Calculated properties

Task: estimate the r2SCAN molecular dynamics result for one impact of a neutral 25 eV F atom on Cl-Si(100)(2×1) with one Si-Cl bond on each dimer atom (θ = 0°, impact point 0.1 Å from the uppermost Si atom, impact parameter 0.75 Å to an Cl at +1.9 Å and 0.10 Å to an Si at 0 Å relative to the top, T_s = 0 K) (remark: one trajectory, not a mean).
Answer: F projectile depth at deepest penetration (from the topmost host atom, positive downward) 0.59 Å, projectile–Cl d_min over the whole run 1.18 Å, projectile–Si d_min over the whole run 1.39 Å, maximum recoil energy of any Si target atom 2.72 eV and maximum recoil energy of any Cl target atom 10.18 eV